DFT results

InGaZnO4 (amorphous), O atom (bonded to 3 In and 1 Ga; 3.31 Å from the defect) at interstitial H (charge -1; as a hydroxyl; nearest metals Zn at 2.1 Å, Ga at 2.4 Å, In at 2.5 Å, Zn at 2.6 Å and Zn at 2.7 Å) / LAK on r2SCAN geometries (remark: such values missed their lab check; a learned potential made the glass; metals trap two of the electrons, and in HSE06 such forms are almost never as stable as charge +1; includes a lasting rearrangement of the glass) / nuclear quadrupole coupling constant C_Q of ¹⁷O 1.42 MHz